DFT results

- an O vacancy in amorphous In-Al-Zn oxide (In:Al:Zn = 3:1:2), mean over sites: HISS (remark: a learned potential made the glass; leaves out levels buried in the valence band, so may be too shallow; some of its traps are shallow in r2SCAN, and may ionise in a larger cell) filled Kohn-Sham defect level relative to the conduction band minimum (charge 0) -1.71 eV